DFT results

Calculations on Pd on Zn's site in wurtzite ZnO (P63mc) (charge +2, spin 1, about C3v symmetry, nucleus: O with 3 Zn at 2.00 to 2.01 Å and 1 Pd at 2.01 Å, 2.01 Å from the atom with the most spin) with r²SCAN on HSE06 geometries (remark: in a test radical the isotropic part was over 25% off the all-electron value) yield a ¹⁷O isotropic hyperfine coupling constant of -0.04 MHz and an anisotropic part b of the ¹⁷O hyperfine interaction (A∥ = a_iso + 2b) of 1.57 MHz. Calculations on a C atom (bonded to O and 2 C, and to O of the surface) of intact adsorbed hexafluoroacetylacetone (enol) on bare hexagonal La2O3(0001) (coverage 0.83 per nm²) with HSE06 ΔSCF on r²SCAN+rVV10 geometries (remark: its lab check passed, but had no case like this; a little less sure, as it converged slowly) yield a C 1s BE (vs. E_vac of the adsorbate-free surface, one-point calibration to experiment) of 293.29 eV. With r²SCAN+rVV10//rev-vdW-DF2, we obtain for PtCl2(CO)2 adsorbed on Si-terminated PtSi(011) (axes b < a < c) precovered with 3.8 CH3 per nm² (slab area 1.58 × 10⁻¹⁴ cm² per cell) (remark: the same calculation in rev-vdW-DF2 missed its lab check on clean surfaces; the layer rearranges into a higher form than its reference, and a lower one may exist; an adsorbed state may be short-lived; it may split as it lands) an E_ad (negative = bound) of -0.80 eV. With RPBE, we obtain for Cu/V(110) (single adatom) (remark: the same calculation in r2SCAN+rVV10 missed its lab check on metal adatoms; the slab's magnetism may be an artefact) a ΔE_ads from the free atom (negative = exothermic) of -3.141 eV. Calculations on ZrO2:(Zn,Mo) in the polar Pca2₁ phase, on 6.25% and 6.25% of cation sites respectively (zero external stress, single Zr28Zn2Mo2O64 SQS cell, concerted ferroelectric switching by O migration across the cation layers via Pbcm) with r²SCAN+rVV10 yield a transition-state volume per cation of 32.79 Å^3 and a calculated energy gap (at the transition state) of 2.2 eV. Calculations on the reaction SiH3N(CH3)2* → N(CH3)2* + SiH3* on Si-terminated CoSi2(111) precovered with 3.4 (EtCp) per nm² (slab area 1.49 × 10⁻¹⁴ cm² per cell) with rev-vdW-DF2 (remark: this method missed its lab check on clean surfaces' barriers; the layer has a lower arrangement that the search missed; it binds differently on the clean surface; the clean surface's cell may differ in width; the clean surface's value is doubtful) yield a ΔE_TS relative to the clean surface (gas-phase reference for both) of 1.42 eV. Calculations on Al2Ca (Fd-3m) (0.2 at.% excess Al) with r²SCAN + transition-state theory with r²SCAN vibrations (remark: this method missed its lab check on diffusion in compounds; a lower path may exist) yield a frequency factor D_0 for net diffusion of complete formula units, not tracer diffusion of 2e-07 cm²/s. With DD-r²SCAN, we obtain for H in an interstitial position next to a Zn substitutional on In in bixbyite indium oxide (at the In site with 6 O neighbors (average distance 2.19 Å), spin moment 1 μB in the +1 charge state and 0 μB in the 0 charge state, with the +1 charge state in a metastable structure) (remark: the host itself traps this carrier about as well) a donor level (+1/0) above E_v of 0.83 eV and a donor level (+1/0) below E_c of 2.69 eV. With transition-state theory on RPBE with PBEsol's prefactor, we obtain for V/Mo(100) (single adatom) (remark: the same calculation in r2SCAN+rVV10 missed its lab check on barriers) a single-path hopping rate in the most favourable direction at 25 °C of 0.00075 s⁻¹, a single-path hopping rate in the most favourable direction at 100 °C of 1.1 s⁻¹, a single-path hopping rate in the most favourable direction at 250 °C of 4700 s⁻¹ and a single-path hopping rate in the most favourable direction at 400 °C of 470000 s⁻¹. Calculations on the reaction Hf(N(CH3)2)3(NH)* → Hf(N(CH3)2)2(NH)* + N(CH3)2* on Hf/N-terminated HfN(100) with harmonic transition-state theory on RPBE//rev-vdW-DF2 yield a log10 of the forward rate constant in s⁻¹ at 200 °C of 2.8, a log10 of the forward rate constant in s⁻¹ at 300 °C of 4.6, a log10 of the forward rate constant in s⁻¹ at 400 °C of 5.8 and a log10 of the backward rate constant in site⁻¹ s⁻¹ at 300 °C and unit coverages of 8.6. Calculations on a C atom (in C5HF6O2; bonded to O and 2 C; one of 2 alike) of reacted hexafluoroacetylacetone (enol) (split into C5HF6O2 (on Sn) and H (on O)) on bare r-SnO2(110) (rutile phase) (adsorption density 0.78 nm⁻²) with PBEsol ΔSCF on r²SCAN+rVV10 geometries (remark: not checked against measurements; other products may be lower; less sure, as electrons probably drifted into a level that the hole pulls down) yield a core-level C 1s binding-energy shift (relative to C bonded to O and 2 C in gaseous Hhfac, a mean over 2 such atoms) of -1.21 eV. With DFT-PBEsol, we obtain for wurtzite GaN with Zn on 8.33% of the cation sites and Ti on 8.33% of the cation sites ((0001) film at +2% biaxial strain, one quasi-random Ga40Zn4Ti4N48 cell, uniform polarization reversal through the layered hexagonal structure) (remark: the same calculation in r2SCAN+rVV10 missed its lab check; real films switch at far lower fields) an E_c,int from the path's maximum slope, forward direction of 28.2 MV/cm and an E_c (intrinsic, max. path slope, backward) of 27.7 MV/cm.